Compound, Symmetry, Case, Functional, Remark, A_iso(¹²¹Sb) [MHz], Anisotropic ¹²¹Sb hyperfine constant b (A∥ = a + 2b) [MHz]
diamond cubic silicon, "Fd-3m, No. 227", "Sb_Si–Au_Si complex, charge 0, spin 1, about C3v symmetry, nucleus: Sb with 3 Si at 2.52 to 2.53 Å and 1 Au at 2.62 Å, part of the defect, 2.62 Å from the atom with the most spin", DD-PBE0 on HSE06 geometries, "the ground state is unsure; rough, as it's sensitive to the k-mesh; the isotropic part lacks core polarization", -72.8, -2.06